Crystal & Symmetry & Case & Method & Result \\
\hline
Cd1 Te4 Zn3 & P-4m2, no. 115 & Sb substitutional on Te (SbTe) (next to 2 Cd and 2 Zn), 1/16 substitution & r²SCAN & lattice constant a 4.360 Å; lattice constant c 12.65 Å; mean distance from the doped site to its 4 nearest neighbours 2.683 Å; change in volume per atom -0.299 % \\
cubic BaNbO3 & - & Zr substitutional on Nb (ZrNb), dopant: Zr, 25% & r²SCAN & lattice constant a 4.126 Å; mean distance from the doped site to its 6 nearest neighbours 2.100 Å; change in volume per atom 1.903 % \\
Al5 P1 Sb4 & Cm, no. 8 & S substitutional on P (SP), 1/5 substitution & r²SCAN & lattice constant a 7.370 Å; lattice constant b 21.32 Å; lattice constant c 4.310 Å; mean distance from the doped site to its 4 nearest neighbours 2.509 Å; change in volume per atom 0.159 % \\
Co2 Fe3 Ni4 Pt3 & Pmm2, no. 25 & Ga substitutional on Ni (GaNi) (next to 4 Fe, 2 Ni and 6 Pt), 1/16 substitution & r²SCAN & lattice constant a 3.626 Å; lattice constant b 3.728 Å; lattice constant c 10.96 Å; mean distance from the doped site to its 12 nearest neighbours 2.669 Å; change in volume per atom 0.620 % \\
K1 Li2 Sb1 & R3m, no. 160 & Sn substitutional on Sb (SnSb), 1/8 substitution & GGA-PBEsol & lattice constant a 4.760 Å; lattice constant c 18.27 Å; mean distance from the doped site to its 6 nearest neighbours 2.808 Å; change in volume per atom 0.490 % \\
Cu1 Ga2 Pt1 Y1 & P4/nmm, no. 129 & Zr substitutional on Y (ZrY), 1/6 substitution & r²SCAN & lattice constant a 4.099 Å; lattice constant c 10.43 Å; mean distance from the doped site to its 16 nearest neighbours 3.210 Å; change in volume per atom -1.258 % \\
Pb3 S1 Se3 Sn1 & R3m, no. 160 & - & r²SCAN & lattice constant a 4.304 Å; lattice constant c 42.24 Å \\
O3 Sn1 Sr1 & Imma, no. 74 & Pd substitutional on Sn (PdSn), 1/6 substitution & r²SCAN & lattice constant a 5.685 Å; lattice constant b 8.015 Å; lattice constant c 5.749 Å; mean distance from the doped site to its 6 nearest neighbours 2.024 Å; change in volume per atom -1.245 % \\